{"compound": "triclinic C16H16NO2Ru", "space_group": "P-1", "method": "r2SCAN+rVV10", "electron occupation of the 2p subshell per nitrogen atom": 3.6, "VBM-referenced center of mass of the occupied N 2p partial DOS [eV]": -4.03, "electron occupation of the 1s subshell per hydrogen atom": 0.7, "VBM-referenced center of mass of the occupied H 1s partial DOS [eV]": -5.96, "electron occupation of the 4d subshell per ruthenium atom": 6.9, "VBM-referenced center of mass of the occupied Ru 4d partial DOS [eV]": -2.84}